DFT results

* LiV₃O₄ (I4/mmm, #139): r²SCAN+U calculated band gap 0.00 eV
* C₃S₂BrCl₃ (P2₁/m, #11): r²SCAN+D4 magnetization M 0.00 Bohr magnetons per atom